monoclinic ZrO2, defect pair of a fluorine-on-oxygen substitution and a fluorine-on-oxygen substitution (F_O–F_O), charge +1, spin 1/2, on the O site with 3 Zr at a mean 2.09 Å and the O site with 3 Zr at a mean 2.09 Å, about C1 symmetry, nucleus: Zr with 7 O at 2.05 to 2.25 Å, 3.34 Å from the atom with the most spin by PBEsol on HSE06 geometries (remark: hardly checked against measurements for such a metal; the orbital term is left out, and may be large; the isotropic part lacks core polarization) => ⁹¹Zr anisotropic hyperfine coupling constant b (A∥ = a + 2b) 1.39 MHz